r²SCAN with HSE06 band edges predicts that the point defect Si_Al in 3C-AlN has an ε(0/+1) − E_v of 4.47 eV and an E_c − ε(0/+1) of 0.08 eV. In the lab, AlN (P63mc) shows a defect level below the conduction band of 250 meV (for Si, donor). In the lab, AlN (wurtzite, P63mc) shows a defect level below the conduction band of 63.5 meV (for Si, donor, Al site, effective-mass-like neutral state, photoluminescence two-electron transitions).